r2SCAN+rVV10 run on wurtzite-derived orthorhombic ZnSnN2 [Pna2_1] finished: magnetic moment = 0.00 μ_B/atom
r2SCAN meta-GGA run on LuY2AlO6 [P2_1/c] finished: volume = 11.8 A^3/atom
r2SCAN+rVV10 run on Cs2NiAl4Si2 [Ccce] finished: elongation of the equilibrium crystal shape = 1.08, largest {hkl} Wulff area fraction = 81 %
r2SCAN meta-GGA run on Sr8Hf2TiGe5O24 [I4_1/amd] finished: elastic shear modulus = 124 GPa, modulus of elasticity in tension = 306 GPa